Simulation summary

r2SCAN+D3(BJ)-ATM gives a neutral Sb vacancy in B4P2AsSb [R3m] (72-atom cell, from the pure elements) (remark: doubtful: it includes the strain energy of another functional's geometry) an energy of formation of 3.11 eV.
SCAN+rVV10 predicts that a neutral Ba vacancy (site 1 of 2) in Ba2SrCaO4 [P2/m] (32-atom cell, from the pure elements) (remark: doubtful: it includes the strain energy of another functional's geometry) has an energy of formation of 6.71 eV.